First-principles data

Calculations on interstitial Si in Ba2Si5N8 in Pmn21 with hybrid DFT (HSE06) (remark: further charges may be stable) yield a trap level Et − Ev (4+/2+) of 1.38 eV, a trap depth Ec − Et (4+/2+) of 2.75 eV, a trap level Et − Ev (2+/+) of 2.83 eV, a trap depth Ec − Et (2+/+) of 1.30 eV, a trap level Et − Ev (+/0) of 2.92 eV and a trap depth Ec − Et (+/0) of 1.20 eV.